First-principles data

## Cl4 Cu1 Ga1 (I-4, tetragonal)
r2SCAN meta-GGA results
ρ_calc: 3.03 g/cm^3
decomposition energy (negative if stable): -32 meV per atom
cohesive energy: 3.08 eV per atom

## BaCrHfO6 (P-1), no spin
r2SCAN meta-GGA results
mean atomic volume: 14.4 Å³ per atom